First-principles data

crystal	space group	case	functional	remark	result	experiment
MnPdSb$_6$	C2/m	-	r²SCAN	-	E$_f$ -0.17 eV atom⁻¹	-
In$_4$S$_3$	Pnnm	-	r2SCAN+rVV10	-	lattice contribution to the thermal conductivity along a at room temperature (Boltzmann transport, r2SCAN functional) 0.66 W m-1 K-1; phonon thermal conductivity along b at room temperature from r²SCAN Boltzmann transport calculations 0.54 W m-1 K-1; c-axis lattice thermal conductivity at room temperature from the Boltzmann transport equation with r2SCAN 1.23 W m-1 K-1; cutoff MFP giving half of the total lattice thermal conductivity at room temperature by the BTE with the r2SCAN meta-GGA 14.7 nm; direction-averaged phonon thermal conductivity of the isotopically pure crystal at room temperature from the Boltzmann transport equation with r2SCAN 0.81 W m-1 K-1; τ$_{4ph}$⁻¹/τ$_{tot}$⁻¹ for heat-carrying modes (r2SCAN-BTE, T = 300 K) 18.0 %	-
Li$_2$Mg$_3$Si$_2$	R3m	gap: own, wavelength: 589, thickness: 500	r2SCAN with independent particles and r2SCANh's gap, where absorption reaches 1 per μm	by direct transitions alone, 1.00 eV above the indirect gap	threshold energy hν for an absorption coefficient of 1 per micron 1.57 eV	-
NbRhGe(1 1 2) surface	Pnma	-	r²SCAN	-	work function φ 4.62 eV	-
Ti$_6$Ga$_2$N	P-3m1	-	r²SCAN	-	maximum magnetic moment on an individual atom 0.22 μ_B; magnetization 0.00 T; magnitude of the spin polarization at the Fermi level 0.00 %; E(lowest non-FM order) − E(FM) -4 meV per magnetic atom	-
Nd$_2$Ni$_2$Cl	P6$_3$/mmc	-	Meep, on r2SCAN	-	wire-grid PER at 248 nm 14.9 dB; pass-axis transmittance of the wire grid at 248 nm 39 %	-
Ba$_3$Al$_2$O$_6$	P2$_1$/c	no spin	r²SCAN	-	E$_f$ -3.10 eV atom⁻¹	Ba3Al2O6 (Pa-3): formation enthalpy = -3522.5 kJ/mol (298 K)
Bi2In2Se5	P-3m1	-	HSE06	-	calculated band gap 0.00 eV	-
Pd$_2$Se$_3$	Pbcn	-	r2SCAN+rVV10	-	crystal density 7.66 g/cm³; ΔE vs. competing phases 46 meV/atom; cohesive energy 3.70 eV atom⁻¹; total DOS at the Fermi energy 0.48 per eV per atom	-
Zr$_3$C$_2$Bi	P6$_3$/mmc	-	r2SCAN+rVV10	-	volume 16.7 A^3/atom	-
GdCuO$_2$	R-3m	-	Boltzmann equation in r2SCAN+U	-	proportion of κ$_{lat}$ due to intermode phonon tunnelling at room temperature (Boltzmann transport, r²SCAN+U) 1.00 %; r2SCAN+U average phonon linewidth-to-frequency ratio at room temperature 2.2 %	-
Hf5VSi4	P4/m	-	r²SCAN	-	E$_f$ -0.80 eV atom⁻¹	-
Ag$_2$GaBSe$_4$(1 2 1) surface	I-4	-	r²SCAN	-	surface energy per unit area 0.41 J/m2	-
LiZr3Te6	P-3m1	-	r2SCAN+rVV10	-	volume 28.4 A^3/atom	-
Na$_2$CdTeS	P3m1	-	HSE06	-	calculated band gap 2.21 eV	-
ScGaO3	Pnma	-	HSE06	-	calculated E$_g$ (direct) 6.22 eV	-
Mg$_2$Si$_3$O$_8$	C2/m	-	HSE06	-	calculated E$_g$ (direct) 7.86 eV	-
CoAl2Si2	C2/m	-	r²SCAN	-	crystal density 4.03 g/cm³; ΔE vs. competing phases 75 meV/atom; cohesive energy 4.46 eV atom⁻¹; total DOS at the Fermi energy 0.26 per eV per atom	-
Cd$_2$Mn$_3$O$_8$	C2/m	temperature: 300	Boltzmann equation in PET-OMat, on a structure that the potential relaxed and DFT didn't	without scattering by spins	bb component of the lattice thermal conductivity tensor at room temperature (BTE with MLIP force constants) 8.32 W m-1 K-1; MLIP-based BTE lattice thermal conductivity along c at room temperature 9.27 W m-1 K-1	-
La3Cu2In3	C2/m	(311) surface	r²SCAN	-	surface energy per unit area 0.86 J/m2	-
Y$_2$Te$_3$	Fddd	-	strained cells' stresses (r2SCAN+rVV10)	-	longitudinal elastic constant supplied to AMSET 66 GPa	-
MgAl$_6$O$_{10}$	Cm	-	HSE06	-	calculated band gap 5.53 eV	-
PbTi2O6	Pbcn	-	HSE06	-	calculated band gap 3.43 eV	-
PtCrSbO$_6$	P2$_1$	-	r2SCAN+U	-	bulk modulus B$_0$ 217 GPa	-
NaPrPb	P63/mmc	(21-30) surface	r²SCAN	-	work function φ 2.61 eV	-
MnBe$_2$	P6$_3$/mmc	-	r²SCAN	-	E$_f$ -0.24 eV atom⁻¹	-
Cs5Ga3Se7	C2/m	-	r2SCAN+rVV10	-	crystal density 4.47 g/cm³; ΔE vs. competing phases 7 meV/atom; cohesive energy 3.36 eV atom⁻¹	-
B$_2$S$_2$O$_9$	C2	-	HSE06+D3	-	volume 10.7 A^3/atom	-
BaW2O6	Cmcm	-	r²SCAN	-	magnetic moment 0.00 Bohr magnetons per atom	-
HfMoAl	Amm2	-	r²SCAN	-	E$_f$ -0.35 eV atom⁻¹	-
CuGa$_2$AsTe$_2$	I-4m2	temperature: 300	Boltzmann equation in PET-MAD, on a structure that the potential relaxed and DFT didn't	-	Tr(κ$_L$)/3 at room temperature (BTE, ML interatomic potential) 12.40 W m-1 K-1; BTE-calculated κ$_{latt}$ in the direction of easiest heat flow at room temperature (ML interatomic potential) 14.00 W m-1 K-1; lattice thermal conductivity along the least conductive direction at room temperature (BTE, machine-learned potential) 9.21 W m-1 K-1; max-to-min anisotropy ratio of the phonon thermal conductivity at room temperature from BTE calculations with a machine-learned force field 1.52; directionally averaged lattice thermal conductivity κ$_L$ of the isotopically pure crystal at room temperature from the phonon BTE with an ML potential 12.73 W m-1 K-1; mode-averaged relative phonon linewidth ⟨Γ/ω⟩ (MLFF + BTE, 300 K) 0.78 %	-
Ba$_2$S	P4/nmm	-	r²SCAN	-	crystal density 3.84 g/cm³; cohesive energy 3.90 eV atom⁻¹; total DOS at the Fermi energy 0.81 per eV per atom	-